Computed values

| Crystal | Space group | Functional | Electronic density of states near the Fermi level (within about 0.4 eV) [states/eV per atom] |
|---|---|---|---|
| ZnZr2PdIn | Cmmm | WC | 0.641 |